{"formula": "Mg3CdHg2Zn2Te8", "sg": "C2", "xc": "DFT-PBE", "density [g/cc]": 5.318, "average nearest-neighbor distance [Å]": 2.746, "a-axis lattice constant [Å]": 9.150, "b [Å]": 12.96, "unit-cell parameter c [Å]": 9.153, "lattice parameter β (conventional cell) [degrees]": 90.00}
{"formula": "Li6AsPO8", "sg": "Pm", "xc": "DFT-PBE", "Li3PO4–Li3AsO4 mixing energy (Pmn21 endmembers as reference) [meV/atom]": 2.287}
{"formula": "Tl2SrPbI6", "sg": "C2/m", "xc": "HSE06@PBE", "calculated band gap [eV]": 3.10}
{"formula": "CoNiAl2(1 1 0) slab", "sg": "Pmm2, orthorhombic", "case": "thickness t = 8.7 Å", "xc": "DFT-PBEsol", "workfunction [eV]": 4.63}
{"formula": "LiNiSSe(11-20) slab", "sg": "P3m1, trigonal", "case": "thickness t = 3.5 Å", "xc": "DFT-PBEsol", "average nearest-neighbor distance [Å]": 2.269, "film thickness (nucleus to nucleus) [Å]": 2.440, "shortest interatomic distance d_min [Å]": 2.141}
{"formula": "SnSSe", "case": "Cl substituting for S in a sheet, 25% Cl", "xc": "DFT-PBEsol", "calculated maximum gap around the Fermi energy [eV]": 0.920, "calculated ε(lowest unoccupied) − ε(highest occupied) [eV]": 0.000}
{"formula": "PdCo3Si8", "sg": "Cmmm", "case": "neutral Si vacancy (next to 4 Co and 6 Si), 24-atom cell", "xc": "DFT (LDA)", "average outward relaxation of the first-neighbor shell around the defect [Å]": -0.008, "largest displacement magnitude among host-lattice atoms [Å]": 0.149}
{"formula": "NaLiAl2O4", "sg": "C2/m", "case": "(010) surface, 5.7 Å film", "xc": "DFT-PBE", "VBM depth below vacuum [eV]": 5.61}